{"formula": "Al_Mg + V_Mg co-doped rocksalt MgO (4 and 2 per 16 f.u.)", "case": "most favorable arrangement found, cell and ions relaxed, space group C2/m, referred to pseudo-cubic axes a ≤ b ≤ c", "xc": "PBEsol on r²SCAN+rVV10 geometries", "remark": "not checked against measurements", "average a-axis dynamical effective charge of aluminum [e]": 3.04, "⟨Z*bb⟩ of Al [e]": 2.72, "⟨Z*cc⟩ of Al [e]": 2.74, "average a-axis dynamical effective charge of magnesium [e]": 1.92, "⟨Z*bb⟩ of Mg [e]": 1.99, "⟨Z*cc⟩ of Mg [e]": 1.99}